Calculated properties

ωB97X-D3(BJ) predicts that the gas-phase reaction Si(OCH3)3(CH2CH2CH3) + cyclo[NHSiH2NHSiH2] → Si(OCH3)2(CH2CH2CH3)(NHSiH2NHSiH2OCH3) (second reactant: a molecular model of a silazane ring of two Si; surface modeled: silicon nitride) has a Hirshfeld charge on the less positive Si at the reaction site in the product of 0.41 e and a Hirshfeld charge on the more positive Si at the reaction site in the product of 0.50 e.